## Li2Al2SeTe3 in C2, #5
DFT-PBEsol results
transverse speed of sound in a polycrystal: 1.852 km/s
elastic Debye temperature: 203.9 K

## Zr6Cr3Ir2Pt in Cmmm
PET-OMat-S (machine-learned potential) results
transverse speed of sound in a polycrystal: 2.261 km/s
elastic Debye temperature: 290.4 K

## Li2ZnBr3Cl in Cm, #8
PET-OMAD-S+D3(BJ) (machine-learned potential) results
transverse speed of sound in a polycrystal: 1.457 km/s
elastic Debye temperature: 169.2 K

## Ca3LaCd4Si4 in C2/m, #12
MACE-MPA-0 (machine-learned potential) results
remark: doubtful: it relaxed to a cell whose proportions differ from the given one's by over 8%
transverse speed of sound in a polycrystal: 2.584 km/s
elastic Debye temperature: 298.4 K

## W3Nb2MoRu3Ni3 in P-1, #2
PET-OMat-S (machine-learned potential) results
transverse speed of sound in a polycrystal: 2.759 km/s
elastic Debye temperature: 378.0 K

## ZrRhPdAu in Pmmm
DFT-PBEsol results
transverse speed of sound in a polycrystal: 2.732 km/s
elastic Debye temperature: 360.9 K

## HgSbOSe in C2
DFT-PBEsol results
transverse speed of sound in a polycrystal: 1.170 km/s
elastic Debye temperature: 141.5 K

## Pt8NiAu in P4/m
EAM (force field) results
transverse speed of sound in a polycrystal: 1.748 km/s
elastic Debye temperature: 240.0 K

## Ti2TaNbGe4As4 in I4mm, #107
PET-MAD-S 1.6 (machine-learned potential) results
transverse speed of sound in a polycrystal: 3.135 km/s
elastic Debye temperature: 403.0 K

## Bi2TaNbO8 in C2
SevenNet-0 (machine-learned potential) results
transverse speed of sound in a polycrystal: 2.184 km/s
elastic Debye temperature: 306.3 K

## AlGa3S4Te2 in Cm, #8
DFT-PBEsol results
transverse speed of sound in a polycrystal: 2.200 km/s
elastic Debye temperature: 247.1 K

## In2Ga2P3As in Cmm2, #35
DFT-r2SCAN results
transverse speed of sound in a polycrystal: 2.963 km/s
elastic Debye temperature: 342.4 K